DFT results

1. a-Al2O3 (7.2 OH/nm²), C atom (bonded to 2 H, N and C; one of 2 alike) of intact adsorbed HNEt2, coverage 0.90 per nm²: HSE06 ΔSCF on r2SCAN+rVV10 geometries (remark: not checked against measurements; one small patch, and a learned potential made the glass; the surface is metastable, as it has a lower form) core-level C 1s binding-energy shift (relative to C bonded to 2 H, N and C in gaseous HNEt2) 0.31 eV
2. silicon (100) surface in the 2×1 reconstruction with one fluorine atom bonded to each dimer atom, C atom (in CH3; bonded to 3 H, and to Si of the surface) of reacted GaMe3 (split into C2H6Ga (on Si) and CH3 (on Si)), coverage 0.85 per nm²: HSE06 ΔSCF on r2SCAN+rVV10 geometries (remark: not checked against measurements; other products may be lower) shift in carbon 1s binding energy from that of carbon bonded to 3 H and Ga in trimethylgallium vapour 0.11 eV